Calculated properties

monoclinic LaMn4B4 (space group #13); r2SCAN meta-GGA; resistivity–mean free path product along the worst axis: 33.9 ×10⁻¹⁶ Ω m²
tetragonal LaAlSn (space group #109); r2SCAN meta-GGA; resistivity–mean free path product along the worst axis: 138 ×10⁻¹⁶ Ω m²
trigonal Sc3ZnGa2 (space group #164); r2SCAN meta-GGA; resistivity–mean free path product along the worst axis: 22.2 ×10⁻¹⁶ Ω m²
monoclinic InGa4Al (space group #12); r2SCAN meta-GGA; resistivity–mean free path product along the worst axis: 16.6 ×10⁻¹⁶ Ω m²